We ran WC on GaAs [F-43m, cubic] (on the lattice of GaP) and found that its theoretical smallest valence-to-conduction band gap at the same k-point is 1.294 eV. Measurements on unstrained GaAs (sphalerite, F-43m) find a band gap of 1.43 eV (at Γ).

We ran GGA-PBEsol on AlScLa2O6 [P4/mmm, tetragonal] and found that its mean atomic volume is 11.9 Å³/atom.

We ran GGA-PBE on Li2MnV3O8 [R3m] (-0.5% uniaxial strain along [0001]) and found that its a is 5.801 angstrom, its c is 14.74 angstrom, its ρ_calc is 4.055 g/cm^3, its average nearest-neighbour interatomic distance is 1.945 angstrom, its minimum distance from V to its nearest neighbors is 1.895 angstrom and its longest V–neighbour distance in the first coordination sphere is 2.066 angstrom.

We ran rSCAN on a two-dimensional structure of PbO (+3% uniaxial strain in its plane, at right angles to a shortest lattice vector, other dimensions held) and found that its conduction band minimum below the vacuum level is 2.04 eV.

We ran SevenNet-0 (machine-learned potential) on LiAgO [P4/mmm, tetragonal] and found that its formation energy is -0.94 eV/atom.

When TiSrO3 [Pm-3m, cubic] (on the lattice of SrZrO3) is calculated with GGA-PBEsol (remark: doubtful), the orientationally averaged effective hole mass (harmonic average) is 1.288 m_0.

We ran PBE+D3(BJ) on CuSn3O4 [P4mm, tetragonal] (-2.4% biaxial strain in the (100) plane) and found that its c is 4.525 angstrom, its ρ_calc is 6.179 g/cm^3, its average nearest-neighbour interatomic distance is 2.056 angstrom, its minimum distance from Cu to its nearest neighbors is 1.954 angstrom, its longest Cu–neighbour distance in the first coordination sphere is 1.954 angstrom and its (100) out-of-plane strain is 0.540 %.

We ran PBE+U on Co3MgRb4F12 [Im-3m, cubic] and found that its max. atomic spin moment ms is 2.790 μ_B.

When MoGeSi [I4mm, tetragonal] is calculated with GGA-PBEsol, the density of states within about 0.2 eV of the Fermi energy is 0.141 states/eV per atom.

When BiLiO3 [R-3, rhombohedral] is calculated with GGA-PBEsol, the orientationally averaged effective hole mass (harmonic average) is 2.826 m_0, the Hill shear modulus is 19.19 GPa, the VRH-averaged elastic modulus E is 52.35 GPa, the elastic tensor component C11 is 166.2 GPa and the elastic tensor component C12 is 79.33 GPa.

We ran HSE06@PBE on Al2GaInSb4 [Pmm2, orthorhombic] (at 1 GPa) and found that its theoretical VBM–CBM gap is 1.12 eV.

We ran GGA-PBEsol on Co3RuGeSi3 [R3, rhombohedral] (+0.75% biaxial strain in the (0001) plane) and found that its a is 6.399 angstrom, its c is 7.878 angstrom, its ρ_calc is 7.753 g/cm^3, its average nearest-neighbour interatomic distance is 2.328 angstrom, its minimum distance from Si to its nearest neighbors is 2.315 angstrom and its longest Si–neighbour distance in the first coordination sphere is 2.887 angstrom.